Relaxed structures from a DFT study of Mg on Al's site at the Sb core of the 30° Shockley partial in AlSb (F-43m)

They can include metastable forms and reference structures, such as a clean host or a free molecule. Learned potentials proposed many of the starting structures, and made any amorphous part.

The defect in the dipole's cell (Al287MgSb288, charge -1), relaxed in r2SCAN:
576
Lattice="23.3494 -21.4254 1.0394 22.1577 21.4254 -0.9375 0 0 17.4789" pbc="T T T"
Sb 13.613 10.248 -0.397
Al 16.155 11.13 -0.261
Al 31.296 11.142 -0.33
Sb 18.734 6.685 -0.212
Sb 26.312 6.668 -0.179
Al 21.262 7.562 -0.176
Al 28.827 7.554 -0.238
Sb 21.231 10.235 -0.191
Sb 28.793 10.224 -0.242
Al 23.755 11.118 -0.186
Sb 16.184 13.812 -0.233
Al 18.724 14.698 -0.156
Al 26.269 14.678 -0.18
Sb 23.872 3.106 -0.091
Al 18.802 4.013 -0.139
Al 26.386 3.996 -0.118
Sb 23.752 13.79 -0.147
Sb 26.289 17.343 -0.098
Sb 18.793 17.374 -0.062
Al 24.001 0.434 0.04
Al 16.598 0.459 0.029
Al 21.333 18.281 -0.035
Sb 14.158 -0.488 0.102
Al 14.14 -3.169 0.286
Al 29.27 -3.117 0.255
Sb 31.912 -7.558 0.423
Sb 34.465 -3.907 0.416
Al 11.691 -6.881 0.484
Al 34.445 -6.611 0.524
Sb 11.72 -4.26 0.486
Sb 9.137 -7.631 0.644
Al 6.631 -3.172 0.74
Al 37.026 -3.065 0.911
Sb 6.69 -0.528 0.881
Al 4.28 0.451 1.025
Sb 44.897 -0.463 1.171
Al 42.401 0.445 1.235
Sb 4.643 3.118 1.339
Sb 37.193 -0.405 1.368
Al 7.219 4.007 1.464
Sb 7.243 6.695 1.504
Al 37.581 4.078 1.617
Sb 37.623 6.739 1.655
Al 9.794 7.552 1.709
Sb 12.442 3.062 1.845
Sb 35.074 3.257 1.81
Al 32.589 7.619 1.804
Sb 32.571 10.277 1.829
Al 12.346 11.177 1.762
Sb 10.48 -0.668 1.906
Sb 14.916 6.684 1.871
Sb 30.097 6.678 1.938
Sb 17.433 10.248 1.936
Al 14.959 4.003 1.953
Al 30.161 4.002 2.005
Sb 22.529 6.672 2.017
Al 17.449 7.569 1.959
Al 25.051 7.558 2.007
Sb 25.018 10.23 1.996
Al 19.966 11.13 1.992
Al 27.537 11.12 1.951
Sb 19.981 13.807 2.032
Sb 27.53 13.79 1.986
Al 22.51 14.7 2.05
Sb 32.74 -0.453 2.119
Sb 20.078 3.115 2.069
Sb 27.655 3.107 2.07
Al 22.599 3.999 2.082
Sb 22.565 17.375 2.143
Al 25.093 18.285 2.118
Sb 25.303 -0.459 2.22
Al 12.841 0.416 2.213
Al 20.238 0.446 2.243
Al 27.814 0.435 2.181
Sb 17.733 -0.448 2.289
Sb 20.406 -18.299 2.398
Al 22.929 -17.397 2.367
Sb 22.999 -14.719 2.446
Sb 22.93 -4.016 2.375
Al 17.874 -3.121 2.4
Al 25.451 -3.129 2.382
Al 17.976 -13.807 2.507
Al 25.53 -13.831 2.462
Sb 25.551 -11.151 2.487
Sb 17.98 -11.136 2.532
Al 28.082 -10.26 2.536
Al 20.497 -10.25 2.485
Sb 20.472 -7.577 2.465
Sb 28.073 -7.581 2.503
Al 15.419 -6.703 2.545
Al 22.992 -6.69 2.45
Sb 15.374 -4.029 2.491
Sb 30.565 -4.01 2.481
Al 33.091 -3.076 2.533
Al 30.606 -6.687 2.584
Al 10.412 -3.253 2.576
Al 35.055 0.718 2.619
Sb 33.169 -11.175 2.692
Al 12.938 -10.288 2.673
Sb 12.922 -7.627 2.704
Sb 35.718 -7.551 2.741
Al 7.879 -6.723 2.84
Sb 7.887 -4.062 2.902
Al 38.268 -6.698 2.98
Mg 8.16 0.482 3.026
Sb 38.326 -4.02 3.07
Al 40.89 -3.143 3.171
Sb 3.098 -0.459 3.24
Al 0.606 0.449 3.3
Sb 41.149 -0.474 3.4
Al 38.654 0.399 3.504
Sb 8.539 3.168 3.65
Sb 38.805 3.1 3.751
Sb 11.103 6.656 3.924
Al 36.37 7.609 3.86
Al 11.078 3.961 3.95
Al 33.871 4.178 4.005
Sb 33.832 6.816 3.995
Al 13.626 7.579 4.032
Sb 13.624 10.27 3.973
Al 31.312 11.144 4.033
Al 28.836 7.568 4.127
Sb 28.801 10.239 4.125
Al 16.161 11.148 4.11
Sb 16.179 13.83 4.141
Sb 16.254 3.115 4.18
Sb 31.428 3.106 4.176
Al 18.788 4 4.235
Al 26.388 3.998 4.249
Sb 18.725 6.676 4.16
Sb 26.322 6.672 4.189
Al 21.255 7.559 4.195
Sb 21.232 10.235 4.179
Al 23.758 11.125 4.184
Sb 23.767 13.8 4.222
Al 18.719 14.705 4.22
Al 26.288 14.696 4.187
Al 31.521 0.411 4.329
Sb 23.877 3.108 4.275
Sb 18.776 17.379 4.32
Sb 26.34 17.368 4.273
Al 21.313 18.283 4.34
Sb 21.538 -0.455 4.416
Sb 29.021 -0.461 4.412
Al 16.4 0.45 4.441
Al 24.041 0.438 4.396
Sb 24.177 -18.295 4.544
Al 19.15 -17.402 4.599
Al 26.722 -17.404 4.562
Sb 26.791 -14.721 4.648
Al 21.738 -13.826 4.638
Sb 24.261 -7.583 4.644
Sb 19.15 -4.019 4.58
Sb 26.731 -4.023 4.589
Al 21.66 -3.126 4.551
Al 29.256 -3.122 4.631
Sb 13.874 -0.469 4.551
Sb 19.219 -14.722 4.674
Al 29.33 -13.824 4.721
Sb 21.754 -11.148 4.667
Sb 29.361 -11.139 4.735
Al 16.723 -10.254 4.728
Al 24.28 -10.26 4.667
Sb 16.698 -7.585 4.713
Al 19.21 -6.691 4.651
Al 26.789 -6.697 4.674
Al 14.091 -3.136 4.666
Sb 14.217 -11.162 4.824
Sb 31.918 -7.554 4.793
Sb 34.484 -3.905 4.781
Al 31.903 -10.25 4.853
Al 11.624 -6.683 4.867
Al 34.452 -6.61 4.891
Sb 11.581 -3.987 4.868
Sb 9.131 -7.616 5.004
Al 6.698 -3.131 5.155
Al 35.115 0.717 5.233
Al 37.068 -3.098 5.259
Sb 6.914 -0.477 5.323
Al 4.433 0.442 5.419
Sb 44.824 -0.46 5.562
Al 42.327 0.447 5.639
Sb 37.43 -0.472 5.716
Sb 4.654 3.126 5.697
Al 7.209 4.048 5.771
Sb 7.244 6.722 5.886
Al 37.609 4.079 5.955
Sb 37.633 6.74 6.023
Sb 35.119 3.233 6.133
Al 9.8 7.559 6.07
Al 12.347 11.182 6.133
Sb 12.397 3.061 6.221
Sb 14.903 6.669 6.245
Al 32.583 7.629 6.205
Sb 32.568 10.287 6.21
Al 14.94 3.982 6.334
Al 30.15 4.008 6.341
Sb 30.091 6.683 6.307
Al 17.44 7.559 6.331
Sb 17.43 10.24 6.303
Al 27.533 11.111 6.322
Sb 20.083 3.114 6.435
Sb 27.646 3.107 6.44
Al 22.603 3.998 6.45
Sb 22.531 6.671 6.385
Al 25.052 7.555 6.373
Sb 25.015 10.227 6.365
Al 19.964 11.125 6.361
Sb 19.984 13.801 6.397
Sb 27.519 13.778 6.362
Al 22.512 14.698 6.415
Sb 32.961 -0.392 6.472
Sb 22.568 17.373 6.502
Al 25.091 18.288 6.471
Sb 17.76 -0.456 6.587
Sb 25.272 -0.463 6.61
Al 20.259 0.445 6.574
Al 27.771 0.435 6.582
Al 22.916 -17.395 6.735
Sb 20.389 -18.298 6.772
Sb 22.993 -14.717 6.816
Al 25.524 -13.823 6.829
Sb 20.471 -7.577 6.84
Al 22.991 -6.692 6.823
Sb 15.378 -4.038 6.831
Sb 22.927 -4.019 6.75
Sb 30.591 -3.987 6.845
Al 17.877 -3.128 6.753
Al 25.446 -3.132 6.755
Al 12.646 0.434 6.79
Al 17.983 -13.805 6.873
Sb 17.982 -11.134 6.905
Sb 25.552 -11.143 6.856
Al 20.499 -10.25 6.857
Al 28.085 -10.251 6.909
Sb 28.083 -7.57 6.873
Al 15.427 -6.71 6.899
Al 33.123 -3.041 6.89
Al 12.937 -10.289 7.005
Sb 12.924 -7.628 6.994
Al 30.619 -6.671 6.951
Sb 33.171 -11.169 7.064
Sb 35.714 -7.547 7.116
Al 7.874 -6.769 7.219
Al 10.369 -3.271 7.179
Sb 7.865 -4.115 7.311
Al 38.261 -6.692 7.363
Sb 38.307 -4.012 7.469
Al 40.868 -3.132 7.554
Sb 3.09 -0.453 7.555
Al 0.606 0.459 7.634
Al 7.953 0.471 7.588
Sb 10.346 -0.653 7.81
Sb 41.057 -0.456 7.821
Al 38.553 0.474 7.963
Sb 8.454 3.106 7.978
Sb 38.788 3.147 8.136
Al 36.367 7.614 8.224
Al 11.045 3.921 8.332
Al 33.87 4.055 8.347
Sb 11.064 6.625 8.295
Sb 13.612 10.251 8.342
Sb 33.857 6.726 8.351
Al 13.602 7.555 8.401
Al 31.299 11.135 8.408
Sb 16.277 3.115 8.546
Sb 31.393 3.134 8.534
Sb 18.733 6.684 8.529
Al 28.828 7.553 8.501
Sb 21.233 10.237 8.55
Sb 28.793 10.224 8.497
Al 16.155 11.131 8.478
Sb 16.184 13.813 8.506
Al 31.607 0.471 8.615
Sb 23.872 3.105 8.648
Al 18.8 4.011 8.601
Al 26.386 3.996 8.621
Sb 26.312 6.668 8.561
Al 21.261 7.563 8.564
Al 23.758 11.124 8.554
Sb 23.758 13.798 8.593
Al 18.724 14.698 8.584
Al 26.277 14.691 8.559
Sb 26.3 17.364 8.643
Sb 29.1 -0.451 8.745
Sb 18.79 17.374 8.678
Al 21.329 18.282 8.705
Sb 21.492 -0.455 8.794
Al 24.002 0.433 8.778
Al 16.566 0.455 8.778
Sb 24.177 -18.289 8.906
Al 26.721 -17.392 8.913
Al 21.647 -3.126 8.921
Sb 14.109 -0.486 8.858
Al 19.149 -17.396 8.978
Sb 19.217 -14.717 9.047
Sb 26.788 -14.712 9.013
Al 21.738 -13.825 9.009
Sb 21.759 -11.147 9.037
Al 24.283 -10.258 9.039
Sb 24.268 -7.581 9.013
Al 19.198 -6.69 9.021
Al 26.795 -6.691 9.042
Sb 19.134 -4.016 8.951
Sb 26.742 -4.015 8.956
Al 14.14 -3.169 9.03
Al 29.271 -3.117 8.994
Al 29.325 -13.815 9.097
Sb 29.358 -11.133 9.112
Al 16.712 -10.256 9.097
Sb 16.684 -7.584 9.085
Sb 14.195 -11.141 9.19
Al 31.901 -10.25 9.224
Sb 31.912 -7.555 9.165
Al 11.688 -6.864 9.23
Sb 11.709 -4.234 9.232
Sb 34.464 -3.906 9.157
Al 34.445 -6.61 9.266
Sb 9.141 -7.637 9.379
Al 6.648 -3.153 9.512
Al 37.026 -3.064 9.65
Sb 6.69 -0.464 9.715
Al 4.242 0.479 9.797
Sb 44.882 -0.463 9.919
Al 42.39 0.447 9.979
Sb 37.19 -0.404 10.105
Sb 4.611 3.139 10.072
Al 7.182 4.006 10.156
Sb 7.238 6.69 10.251
Al 37.581 4.077 10.355
Sb 37.624 6.739 10.392
Al 9.79 7.546 10.448
Sb 35.073 3.258 10.549
Al 32.591 7.613 10.542
Al 12.344 11.172 10.503
Sb 12.438 3.072 10.571
Sb 14.911 6.681 10.609
Sb 32.574 10.271 10.566
Sb 10.433 -0.671 10.74
Al 14.965 4.002 10.695
Al 30.161 4.001 10.743
Sb 30.097 6.676 10.677
Al 17.447 7.567 10.7
Al 25.05 7.556 10.746
Sb 17.431 10.245 10.676
Sb 25.016 10.228 10.735
Al 19.965 11.129 10.732
Al 27.535 11.114 10.691
Sb 27.524 13.783 10.725
Sb 20.078 3.113 10.808
Sb 27.655 3.106 10.809
Al 22.6 3.998 10.821
Sb 22.529 6.671 10.757
Sb 19.98 13.806 10.771
Al 22.509 14.698 10.789
Sb 32.739 -0.452 10.859
Al 27.815 0.434 10.919
Sb 22.561 17.374 10.883
Al 25.087 18.281 10.858
Sb 17.734 -0.452 11.02
Sb 25.305 -0.46 10.956
Al 12.821 0.442 10.985
Al 20.239 0.445 10.978
Sb 20.401 -18.298 11.14
Al 22.924 -17.393 11.105
Sb 22.931 -4.018 11.113
Al 17.879 -3.125 11.137
Al 25.451 -3.129 11.12
Sb 22.994 -14.716 11.187
Al 17.977 -13.808 11.245
Al 25.524 -13.827 11.202
Sb 25.549 -11.148 11.229
Al 20.498 -10.251 11.223
Sb 20.474 -7.578 11.202
Sb 28.071 -7.577 11.247
Al 22.994 -6.691 11.188
Sb 15.38 -4.034 11.227
Sb 30.565 -4.009 11.222
Sb 17.981 -11.138 11.27
Al 28.079 -10.254 11.284
Al 15.425 -6.708 11.282
Al 30.605 -6.686 11.325
Al 33.091 -3.075 11.273
Sb 33.166 -11.18 11.435
Al 12.941 -10.294 11.407
Sb 12.927 -7.632 11.436
Al 10.4 -3.288 11.351
Al 35.053 0.719 11.358
Sb 35.715 -7.555 11.482
Al 7.879 -6.761 11.579
Sb 7.888 -4.1 11.642
Al 38.265 -6.701 11.72
Sb 38.322 -4.022 11.81
Al 8.159 0.452 11.762
Al 40.885 -3.144 11.91
Sb 3.073 -0.463 11.99
Al 0.582 0.455 12.048
Sb 41.137 -0.474 12.141
Al 38.645 0.4 12.244
Sb 8.503 3.079 12.33
Sb 38.803 3.101 12.492
Al 36.371 7.605 12.598
Al 11.081 3.905 12.696
Al 33.871 4.177 12.746
Sb 11.076 6.612 12.663
Sb 33.831 6.816 12.735
Sb 13.612 10.247 12.713
Al 13.609 7.55 12.772
Al 16.151 11.135 12.85
Al 31.315 11.129 12.771
Sb 16.258 3.112 12.919
Sb 31.427 3.106 12.916
Sb 18.725 6.675 12.9
Sb 26.322 6.669 12.927
Al 21.256 7.56 12.935
Al 28.836 7.565 12.867
Sb 21.233 10.235 12.918
Sb 28.801 10.234 12.864
Al 23.759 11.125 12.924
Sb 16.173 13.819 12.88
Al 26.293 14.696 12.929
Sb 23.877 3.107 13.014
Al 18.792 4 12.974
Al 26.388 3.996 12.987
Sb 23.77 13.802 12.961
Al 18.714 14.698 12.959
Sb 26.344 17.374 13.011
Sb 21.544 -0.456 13.148
Al 24.045 0.438 13.132
Al 31.52 0.411 13.069
Sb 18.769 17.374 13.059
Al 21.306 18.279 13.079
Sb 29.019 -0.46 13.151
Al 16.415 0.446 13.175
Sb 24.168 -18.292 13.286
Al 19.148 -17.401 13.341
Al 26.71 -17.395 13.307
Sb 19.154 -4.021 13.319
Sb 26.729 -4.02 13.33
Al 21.663 -3.127 13.288
Sb 13.893 -0.475 13.284
Sb 19.215 -14.721 13.415
Sb 26.785 -14.716 13.391
Al 21.734 -13.825 13.379
Sb 21.752 -11.147 13.408
Al 24.277 -10.259 13.41
Sb 24.259 -7.582 13.385
Al 19.212 -6.693 13.389
Al 26.786 -6.693 13.416
Al 14.103 -3.146 13.404
Al 29.255 -3.122 13.371
Al 29.326 -13.832 13.467
Sb 29.361 -11.145 13.479
Al 16.724 -10.258 13.466
Sb 16.702 -7.589 13.452
Sb 31.916 -7.558 13.534
Sb 34.482 -3.907 13.521
Sb 14.219 -11.166 13.56
Al 31.901 -10.255 13.595
Al 11.633 -6.708 13.604
Al 34.451 -6.613 13.632
Sb 11.6 -4.016 13.613
Sb 9.139 -7.634 13.742
Al 6.716 -3.162 13.876
Al 37.066 -3.099 14
Sb 6.979 -0.482 13.985
Al 35.113 0.718 13.973
Al 4.448 0.441 14.129
Sb 44.803 -0.463 14.301
Al 42.311 0.449 14.379
Sb 4.647 3.117 14.435
Sb 37.425 -0.473 14.458
Al 7.21 3.984 14.527
Sb 7.252 6.674 14.61
Al 37.607 4.081 14.697
Sb 37.631 6.742 14.764
Al 9.799 7.54 14.816
Sb 35.117 3.234 14.874
Al 32.582 7.628 14.947
Al 12.344 11.172 14.873
Sb 12.405 3.044 14.967
Sb 14.9 6.663 14.985
Sb 30.09 6.682 15.047
Sb 17.428 10.237 15.042
Sb 32.568 10.284 14.954
Al 14.946 3.977 15.074
Al 30.15 4.007 15.082
Sb 22.532 6.671 15.124
Al 17.438 7.557 15.07
Al 25.052 7.554 15.112
Sb 25.015 10.225 15.103
Al 19.962 11.123 15.1
Al 27.533 11.107 15.06
Sb 19.982 13.799 15.136
Sb 27.519 13.773 15.101
Sb 32.958 -0.392 15.212
Sb 20.086 3.115 15.174
Sb 27.646 3.107 15.18
Al 22.605 3.999 15.189
Al 22.51 14.695 15.153
Sb 22.566 17.371 15.238
Al 25.091 18.284 15.213
Sb 17.78 -0.457 15.317
Al 20.273 0.446 15.308
Al 27.77 0.435 15.322
Sb 25.271 -0.461 15.351
Sb 20.387 -18.297 15.514
Al 22.915 -17.394 15.482
Sb 22.925 -4.018 15.491
Al 17.883 -3.129 15.492
Al 25.444 -3.13 15.496
Al 12.681 0.418 15.524
Sb 22.99 -14.716 15.557
Al 17.981 -13.804 15.615
Al 25.52 -13.824 15.576
Sb 17.981 -11.134 15.647
Sb 25.55 -11.144 15.598
Al 28.083 -10.251 15.649
Al 20.497 -10.249 15.599
Sb 20.47 -7.576 15.581
Sb 28.082 -7.57 15.612
Al 15.43 -6.714 15.637
Al 22.989 -6.691 15.564
Sb 15.386 -4.043 15.571
Sb 30.589 -3.988 15.585
Al 33.122 -3.041 15.63
Al 12.94 -10.301 15.743
Sb 12.932 -7.644 15.731
Al 30.617 -6.671 15.691
Sb 33.169 -11.185 15.802
Sb 35.712 -7.555 15.855
Al 7.878 -6.783 15.95
Al 10.384 -3.299 15.912
Sb 7.875 -4.134 16.037
Al 38.259 -6.697 16.102
Sb 38.306 -4.015 16.209
Al 40.866 -3.134 16.294
Sb 3.096 -0.456 16.268
Al 8.004 0.445 16.306
Al 0.611 0.457 16.353
Sb 10.396 -0.684 16.5
Sb 41.054 -0.457 16.564
Al 38.55 0.474 16.705
Sb 8.467 3.084 16.737
Sb 38.788 3.148 16.876
Sb 11.068 6.614 17.039
Al 36.366 7.615 16.967
Al 11.059 3.907 17.085
Al 33.869 4.056 17.088
Sb 33.856 6.726 17.093
Al 13.603 7.551 17.143
Sb 16.282 3.116 17.287
Sb 31.392 3.133 17.274
Al 31.606 0.471 17.355
Sb 21.491 -0.453 17.537
Sb 29.098 -0.451 17.485
Sb 24.185 -18.293 17.646
Al 19.149 -17.395 17.719
Al 26.734 -17.406 17.676
Sb 19.134 -4.014 17.694
Sb 26.741 -4.014 17.696
Al 21.646 -3.124 17.662
Sb 19.216 -14.717 17.788
Sb 26.793 -14.723 17.751
Al 21.737 -13.824 17.752
Al 29.333 -13.834 17.826
Sb 21.757 -11.146 17.778
Sb 29.361 -11.147 17.841
Al 16.71 -10.255 17.839
Al 24.282 -10.257 17.78
Sb 16.682 -7.583 17.829
Sb 24.267 -7.58 17.753
Al 19.196 -6.688 17.763
Al 26.794 -6.69 17.781
Sb 14.194 -11.141 17.934
Al 31.901 -10.255 17.96
